{"compound": "Sr2Fe2OSe2F2", "space_group": "I4/mmm", "system": "at 12 GPa", "method": "r²SCAN", "magnetization M [μ_B/atom]": 0.89}
{"compound": "trigonal NaSrAlF6", "space_group": "P312, No. 149", "method": "PBEsol", "E_f [eV atom⁻¹]": -3.54}
{"compound": "trigonal ZrPd2P2", "space_group": "P-3m1, No. 164", "method": "r²SCAN", "V/N [Å³ per atom]": 16.6}
{"compound": "monoclinic LaPd2PtAuAg", "space_group": "Cm, No. 8", "method": "PBEsol", "DOS within ~0.4 eV of EF [states/eV per atom]": 0.506, "maximum phonon frequency at Γ (simulation cell) [cm⁻¹]": 260.1, "ΔH_mix relative to LaPd2Pt2Ag (Imm2) and LaPd2Au2Ag (Imm2) [meV atom⁻¹]": 2.795}
{"compound": "rhombohedral Hf2CSb", "space_group": "R-3m, No. 166", "method": "LAK", "V/N [Å³ per atom]": 18.0}
{"compound": "tetragonal Sc6Zn2Al3In", "space_group": "I4mm, No. 107", "method": "r²SCAN", "V/N [Å³ per atom]": 19.5}
{"compound": "trigonal MgBe2F6", "space_group": "P-31m, No. 162", "method": "PET-MAD-S 1.6+D3(BJ) (machine-learned potential)", "polycrystalline shear modulus in the Voigt-Reuss-Hill approximation [GPa]": 73.17, "Young's modulus (Voigt–Reuss–Hill average) [GPa]": 185.5, "second-order elastic constant C11 [GPa]": 257.4, "second-order elastic constant C12 [GPa]": 100.9, "second-order elastic constant C13 [GPa]": 70.81, "second-order elastic constant C33 [GPa]": 209.5}
{"compound": "orthorhombic Al3BP4", "space_group": "Pmm2, No. 25", "method": "HSE06", "mass per unit volume [g/cm^3]": 2.480, "avg. NN distance rNN [Å]": 2.182, "cell length a [Å]": 3.664, "length of lattice vector b [Å]": 7.431, "unit-cell parameter c [Å]": 5.303, "average nearest-neighbor distance at the 4-coordinate Al site [Å]": 2.351}